gaseous WHF4 (name: tetrafluorohydridotungsten) was studied in ωB97X-D3(BJ), where its largest F–W–H bond angle equals 109 degrees.